Task: estimate the r²SCAN result for hexagonal Pt2IrMg3La3 [P-62m].
Answer: electrons per atom (filled shells, Pt 5d) 9.0 and band centre from the Fermi level (filled shells, Pt 5d) -3.47 eV

Q: What does r²SCAN give for tetragonal In2Ir2Ba [I4/mmm]?
A: The electrons per atom (filled shells, In 5p) is 2.1 and the band centre from the Fermi level (filled shells, In 5p) is -3.37 eV.

Q: What does r²SCAN give for rhombohedral AlWZr [R-3m]?
A: The electrons per atom (filled shells, Zr 4d) is 3.0, the band centre from the Fermi level (filled shells, Zr 4d) is -1.76 eV, the electrons per atom (filled shells, W 5d) is 5.0, the band centre from the Fermi level (filled shells, W 5d) is -2.26 eV, the electrons per atom (filled shells, Al 3p) is 2.4 and the band centre from the Fermi level (filled shells, Al 3p) is -3.17 eV.

Task: estimate the r²SCAN result for Sr3GaIrO7 [Cm].
Answer: electrons per atom (filled shells, Ga 4s) 0.5, band centre from the Fermi level (filled shells, Ga 4s) -6.37 eV, electrons per atom (filled shells, Ga 4p) 0.7, band centre from the Fermi level (filled shells, Ga 4p) -3.94 eV, electrons per atom (filled shells, Ir 5d) 6.4 and band centre from the Fermi level (filled shells, Ir 5d) -4.84 eV

Q: What does r²SCAN give for orthorhombic FePt2Ge [Fmmm]?
A: The electrons per atom (filled shells, Ge 4p) is 2.9 and the band centre from the Fermi level (filled shells, Ge 4p) is -5.26 eV.

Task: estimate the r²SCAN result for tetragonal ZnRuMo [I4mm].
Answer: electrons per atom (filled shells, Mo 4d) 5.4, band centre from the Fermi level (filled shells, Mo 4d) -2.64 eV, electrons per atom (filled shells, Ru 4d) 7.4, band centre from the Fermi level (filled shells, Ru 4d) -2.99 eV, electrons per atom (filled shells, Zn 3d) 9.9 and band centre from the Fermi level (filled shells, Zn 3d) -7.28 eV

Q: What does r²SCAN give for SrAg6Ga2 [P4/mmm]?
A: The electrons per atom (filled shells, Ag 4d) is 9.8, the band centre from the Fermi level (filled shells, Ag 4d) is -4.88 eV, the electrons per atom (filled shells, Ga 4s) is 1.4, the band centre from the Fermi level (filled shells, Ga 4s) is -6.60 eV, the electrons per atom (filled shells, Ga 4p) is 2.7 and the band centre from the Fermi level (filled shells, Ga 4p) is -2.46 eV.

Task: estimate the r²SCAN+rVV10 result for monoclinic BiLa6Sb3Te2 [C2/m].
Answer: electrons per atom (filled shells, La 5d) 2.0, electrons per atom (filled shells, La 4f) 0.2, band centre from the Fermi level (filled shells, La 4f) -1.95 eV, electrons per atom (filled shells, Bi 6s) 1.6, band centre from the Fermi level (filled shells, Bi 6s) -10.74 eV and electrons per atom (filled shells, Bi 6p) 3.7

Task: estimate the r²SCAN result for rhombohedral BiSrBa2O6 [R-3].
Answer: electrons per atom (filled shells, O 2p) 5.1 and band centre from the Fermi level (filled shells, O 2p) -1.19 eV

Q: What does r²SCAN+rVV10 give for monoclinic Bi7Pt2Ba3 [P2/m]?
A: The electrons per atom (filled shells, Ba 5p) is 6.0, the band centre from the Fermi level (filled shells, Ba 5p) is -14.04 eV, the electrons per atom (filled shells, Pt 5d) is 9.1, the band centre from the Fermi level (filled shells, Pt 5d) is -3.43 eV, the electrons per atom (filled shells, Bi 6s) is 1.9 and the band centre from the Fermi level (filled shells, Bi 6s) is -11.06 eV.

Q: What does r²SCAN give for La4Rh3Zn [Pmm2]?
A: The electrons per atom (filled shells, Zn 3d) is 9.9 and the band centre from the Fermi level (filled shells, Zn 3d) is -7.44 eV.

Q: What does r²SCAN give for rhombohedral ZnIrNiBa [R3m]?
A: The electrons per atom (filled shells, Ba 5p) is 6.0, the band centre from the Fermi level (filled shells, Ba 5p) is -13.91 eV, the electrons per atom (filled shells, Ni 3d) is 8.9, the band centre from the Fermi level (filled shells, Ni 3d) is -1.86 eV, the electrons per atom (filled shells, Ir 5d) is 8.5 and the band centre from the Fermi level (filled shells, Ir 5d) is -2.45 eV.

Task: estimate the r²SCAN result for orthorhombic SnAs2Se4 [Cmcm].
Answer: electrons per atom (filled shells, Se 4p) 4.3 and band centre from the valence band top (filled shells, Se 4p) -2.85 eV

Q: What does r²SCAN give for trigonal UAcTlO6 [P-31c]?
A: The electrons per atom (filled shells, O 2p) is 4.7 and the band centre from the valence band top (filled shells, O 2p) is -1.73 eV.

Q: What does r²SCAN give for ScRuRh2B [P4/mmm]?
A: The electrons per atom (filled shells, Sc 3d) is 1.7, the band centre from the Fermi level (filled shells, Sc 3d) is -2.14 eV, the electrons per atom (filled shells, Ru 4d) is 7.3, the band centre from the Fermi level (filled shells, Ru 4d) is -2.18 eV, the electrons per atom (filled shells, Rh 4d) is 8.2 and the band centre from the Fermi level (filled shells, Rh 4d) is -2.89 eV.

Task: estimate the r²SCAN+rVV10 result for YIn3Te6 [P21/m].
Answer: electrons per atom (filled shells, Y 4d) 1.9, electrons per atom (filled shells, In 5s) 1.1, band centre from the valence band top (filled shells, In 5s) -5.87 eV, electrons per atom (filled shells, In 5p) 1.7, electrons per atom (filled shells, Te 5s) 1.7 and band centre from the valence band top (filled shells, Te 5s) -10.96 eV

Task: estimate the r²SCAN+rVV10 result for orthorhombic CH6Br3CaN3 [Pnma].
Answer: electrons per atom (filled shells, Br 4p) 5.7 and band centre from the valence band top (filled shells, Br 4p) -0.83 eV

Q: What does r²SCAN+rVV10 give for trigonal PtLiKBr6 [P312]?
A: The electrons per atom (filled shells, K 3p) is 6.0, the band centre from the valence band top (filled shells, K 3p) is -12.23 eV, the electrons per atom (filled shells, Pt 5d) is 8.2, the band centre from the valence band top (filled shells, Pt 5d) is -3.38 eV, the electrons per atom (filled shells, Br 4p) is 5.4 and the band centre from the valence band top (filled shells, Br 4p) is -1.56 eV.

Q: What does r²SCAN give for Na2Tl2OsO6 [C2/m]?
A: The electrons per atom (filled shells, O 2p) is 4.9 and the band centre from the valence band top (filled shells, O 2p) is -3.31 eV.

Task: estimate the r²SCAN+rVV10 result for CuH3IO6·H2O [P212121].
Answer: electrons per atom (filled shells, O 2p) 4.9 and band centre from the valence band top (filled shells, O 2p) -4.00 eV

Q: What does r²SCAN give for AgF [P63/mcm]?
A: The electrons per atom (filled shells, Ag 4d) is 9.8, the band centre from the valence band top (filled shells, Ag 4d) is -1.97 eV, the electrons per atom (filled shells, F 2p) is 5.7 and the band centre from the valence band top (filled shells, F 2p) is -3.72 eV.

Q: What does r²SCAN give for Ti3InGa2 [P4/mmm]?
A: The electrons per atom (filled shells, Ga 4s) is 1.1, the band centre from the Fermi level (filled shells, Ga 4s) is -7.03 eV, the electrons per atom (filled shells, Ga 4p) is 2.4 and the band centre from the Fermi level (filled shells, Ga 4p) is -3.23 eV.

Q: What does r²SCAN+U give for trigonal PuYRbCl6 [P-31c]?
A: The electrons per atom (filled shells, Pu 5f) is 6.0, the band centre from the valence band top (filled shells, Pu 5f) is -0.36 eV, the electrons per atom (filled shells, Cl 3p) is 5.5 and the band centre from the valence band top (filled shells, Cl 3p) is -5.67 eV.

Task: estimate the r²SCAN result for cubic PtCoZrMg [F-43m].
Answer: electrons per atom (filled shells, Zr 4d) 3.3, band centre from the Fermi level (filled shells, Zr 4d) -2.61 eV, electrons per atom (filled shells, Co 3d) 7.9, band centre from the Fermi level (filled shells, Co 3d) -2.02 eV, electrons per atom (filled shells, Pt 5d) 9.0 and band centre from the Fermi level (filled shells, Pt 5d) -3.98 eV